Simulation summary

Crystal  Symmetry  Case  Theory  Remark  Migration barrier (in all three dimensions) [eV]
corundum aluminum oxide  -  interstitial Hf ($\mathrm{Hf_{i}}$) diffusion, 4+ charge state  HSE06  1 of the search's elastic bands or relaxations gave no result, which could hide a lower path; r2SCAN's value in the smaller cell, where this and the later corrections are taken, differs from the larger cell's by 0.27 eV; this method missed its lab check  4.24
BN  F-43m  Ru migration by the interstitial mechanism, zinc-blende, charge +2  r2SCAN  -  3.70